First-principles data

- amorphous In-Ga-Zn oxide (In:Ga:Zn = 1:1:2), O atom (bonded to 1 In and 3 Zn at 1.92 to 2.29 Å) (the lower in coupling of 2 such), defect-free, quenched sample 6: r2SCAN with semicore states (remark: such values missed their lab check; a learned potential made the glass; the sign means little, as η is near 1) C_Q(¹⁷O) 2.04 MHz
- amorphous InGaZnO4 of low density (5.24 g/cm³), O atom (bonded to 2 Ga and 1 Zn; 3.05 Å from the defect) at interstitial H (charge -1; as H on metal; nearest metals Zn at 1.7 Å, Zn at 1.8 Å, Zn at 3.5 Å, Ga at 3.6 Å and In at 3.7 Å): HSE06 on r2SCAN geometries (remark: such values missed their lab check; a learned potential made the glass; usually not the lowest form at this charge; includes a lasting rearrangement of the glass) C_Q(¹⁷O) 3.92 MHz